Computed values

Task: estimate the r2SCAN meta-GGA result for Ir<sub>2</sub>Ga<sub>2</sub>Sn [Pcca, No. 54].
Answer: magnetic moment 0.00 μ_B/atom

Task: estimate the r2SCAN meta-GGA result for TiSi<sub>2</sub>N<sub>4</sub> [P-3m1, No. 164].
Answer: mean atomic volume 10.4 Å3/atom

Q: What does r2SCAN meta-GGA give for Co<sub>3</sub>OsIr<sub>2</sub> [P-62m, No. 189]?
A: The mean atomic volume is 12.7 Å3/atom.

Task: estimate the r2SCAN meta-GGA result for KCo<sub>3</sub>Al<sub>6</sub>Si<sub>2</sub> [P4mm, No. 99].
Answer: mean atomic volume 15.4 Å3/atom

Q: What does r²SCAN+rVV10 give for SnSe<sub>5</sub> [C2/m, No. 12]?
A: The mean atomic volume is 25.3 Å3/atom.

Q: What does r²SCAN+rVV10 give for Cs<sub>3</sub>RbTe [Pm-3m, No. 221]?
A: The G-modulus is 3 GPa and the modulus of elasticity is 7 GPa.

Task: estimate the HSE06 hybrid DFT result for indium oxide [Pna2<sub>1</sub>, No. 33].
Answer: calculated E<sub>gap</sub> 2.54 eV
Measurements on In2O3 (Ia-3) find a band gap of 2.61 eV (indirect).

Task: estimate the r2SCAN meta-GGA result for ZnTa2O6 [P42/mnm].
Answer: magnetic moment 0.00 μ_B/atom

Q: What does r²SCAN+rVV10 give for CaZn<sub>4</sub>S<sub>5</sub> [P2<sub>1</sub>3, No. 198]?
A: The mean atomic volume is 20.0 Å3/atom.

Task: estimate the r2SCAN meta-GGA result for a (0 2 1)-oriented surface of Ni<sub>2</sub>GaSi<sub>3</sub> [C222<sub>1</sub>, No. 20] (no spin).
Answer: surface energy σ 1.42 J/m^2

Q: What does r2SCAN meta-GGA give for AgMg4GaS6 [P3]?
A: The E<sub>f</sub> is -1.30 eV atom⁻¹.

Task: estimate the the study of a defect (r²SCAN, against HSE06's band edges) result for a tin dopant on an antimony site (SnSb) in Sb<sub>2</sub>SiO<sub>5</sub> [Cmc2<sub>1</sub>, No. 36].
Answer: impurity formation energy for a Fermi level at the center of the band gap 0.95 eV

Q: What does r²SCAN+rVV10 give for Nb<sub>8</sub>Sn<sub>3</sub>C<sub>6</sub> [P-6m2, No. 187]?
A: The mean atomic volume is 14.2 Å3/atom.

Task: estimate the r2SCAN meta-GGA result for YCoSi [P4/nmm].
Answer: G-modulus 61 GPa and modulus of elasticity 152 GPa

Task: estimate the r²SCAN+rVV10 result for the (10-3) surface of Tl6Cd2Br3Cl7 [Pm].
Answer: surface energy σ 0.27 J/m^2

Task: estimate the r2SCAN meta-GGA result for a (1 1 0)-oriented surface of titanium(IV) nitride [Pm-3m, No. 221].
Answer: workfunction 4.15 eV